Crystal & Symmetry & Case & Method & Remark & Top optical phonon [cm⁻¹] \\
\hline
Zr4TaC5 & I4/m & - & PET-OMat-S (machine-learned potential) & without LO-TO splitting & 597 \\
Co2RhNi2Al5 & Amm2 & - & PET-OMat-S (machine-learned potential) & without LO-TO splitting & 378 \\
TaSSe & - & sheet & PET-OMat-S (machine-learned potential) & without LO-TO splitting & 356 \\
Ti2Co2Cu2PbAl & P-4m2 & - & SevenNet-l3i5 (machine-learned potential) & without LO-TO splitting & 311 \\
Nd2MnReSn2 & P-4m2 & - & PET-OMat-S (machine-learned potential) & without LO-TO splitting & 211 \\
C3H6N8 & P-1 & - & r2SCAN+D3(BJ) & without LO-TO splitting & 3526 \\
Ba5Hf4O13 & I4/mmm & - & MACE-MPA-0 (machine-learned potential) & without LO-TO splitting & 716 \\
Ba2C3 & Pnnm & - & MACE-MPA-0 (machine-learned potential) & doubtful; without LO-TO splitting & 1703 \\
In2SeS & P2/m & - & PBEsol & without LO-TO splitting & 303 \\
MgP4O8 & P-1 & - & MACE-MPA-0 (machine-learned potential) & without LO-TO splitting & 1107 \\
cadmium tellurate & Pmn21 & - & PBEsol & without LO-TO splitting & 803 \\
EuAgAl3 & I4mm & - & HSE06 & without LO-TO splitting & 321 \\
HgIn4P4Se & R3m & - & PET-OMat-S (machine-learned potential) & without LO-TO splitting & 311 \\
tetrafluorobenzene & P21/c & pressurized to 8 GPa & PET-OMat-S+D3(BJ) (machine-learned potential) & without LO-TO splitting & 3301 \\
Cd2Zn2Se3Te & C2 & - & Stillinger-Weber (force field) & without LO-TO splitting & 313 \\
Hf3Fe & Pnma & - & MACE-MPA-0 (machine-learned potential) & without LO-TO splitting & 234 \\
Al5MoRh4 & P4/mmm & - & PET-OMat-S (machine-learned potential) & without LO-TO splitting & 391 \\
HgAg4 & Immm & - & SevenNet-l3i5 (machine-learned potential) & without LO-TO splitting & 124 \\
V3AlN & Cmcm & - & MACE-MPA-0 (machine-learned potential) & without LO-TO splitting & 603 \\
Ba3Ag2P4 & C2/m & - & HSE06 & without LO-TO splitting & 353 \\
Ta5Sb & Cmmm & - & PBEsol & without LO-TO splitting & 202 \\
SbAl4N2As3 & I-4m2 & - & PET-MAD-S 1.6 (machine-learned potential) & without LO-TO splitting & 656 \\
PbCdSn2S4 & P2/m & - & PBEsol & without LO-TO splitting & 244 \\
MgLiP & P4/nmm & - & HSE12 & without LO-TO splitting & 465 \\
NbB12 & Fm-3m & - & PBEsol & without LO-TO splitting & 1139 \\
ZrSnSe2Te2 & P2/m & - & LDA & without LO-TO splitting & 228 \\
LuCuO2 & P63/mmc & - & MACE-MPA-0 (machine-learned potential) & without LO-TO splitting & 691 \\
Zr3Ru2Cu & Cmmm & - & PET-OMat-S (machine-learned potential) & without LO-TO splitting & 213 \\
NaAcFeH6 & P3m1 & - & PBEsol & without LO-TO splitting & 1695 \\
HgAlNO & Pmma & - & MACE-MPA-0 (machine-learned potential) & without LO-TO splitting & 876 \\
Ti2Nb3Ni5 & P4/mmm & - & PBEsol & without LO-TO splitting & 266 \\
CsTcF6 & R-3m & - & PBEsol & without LO-TO splitting & 650 \\